formula & space group & case & method & result \\
\hline
Pt$_{2}$Ga$_{3}$Al (111) surface & Pn$\bar{3}$m & slab: large & r2SCAN & ΔE_C* (r2SCAN) 4.22 eV; DFT-r2SCAN CH$_{3}$ adsorption energy 0.34 eV; E$_{ads}$(C) − E$_{ads}$(CH$_{3}$) (r²SCAN) 3.88 eV \\
Mn$_{3}$P (110) surface & I$\bar{4}$ & slab: large & r2SCAN & ΔE_C* (r2SCAN) 2.95 eV; ΔE_O* (r2SCAN) -0.60 eV; E$_{ads}$(C) − E$_{ads}$(O) (r2SCAN) 3.56 eV \\
Pd$_{2}$FeAl (100) surface & I4/mmm & slab: large & r2SCAN & ΔE_C* (r2SCAN) 3.17 eV; ΔE_O* (r2SCAN) -0.70 eV; E$_{ads}$(C) − E$_{ads}$(O) (r2SCAN) 3.87 eV \\
Co$_{3}$Ni (10$\bar{1}$0) surface & P6$_{3}$/mmc & slab: large & r2SCAN & ΔE_C* (r2SCAN) 2.06 eV; ΔE_O* (r2SCAN) -0.21 eV; E$_{ads}$(C) − E$_{ads}$(O) (r2SCAN) 2.27 eV \\
Co$_{3}$Al$_{4}$ (110) surface & Ia$\bar{3}$d & slab: large & r2SCAN & ΔE_C* (r2SCAN) 1.61 eV; ΔE_O* (r2SCAN) -1.49 eV; E$_{ads}$(C) − E$_{ads}$(O) (r2SCAN) 3.10 eV \\
MnNi$_{2}$ (110) surface & Immm & slab: large & r2SCAN & ΔE_C* (r2SCAN) 2.03 eV; ΔE_O* (r2SCAN) -0.46 eV; E$_{ads}$(C) − E$_{ads}$(O) (r2SCAN) 2.49 eV \\
TiFePt$_{2}$ (112) surface & I4/mmm & slab: large & r2SCAN & ΔE_C* (r2SCAN) 2.51 eV; ΔE_O* (r2SCAN) -1.21 eV; E$_{ads}$(C) − E$_{ads}$(O) (r2SCAN) 3.72 eV \\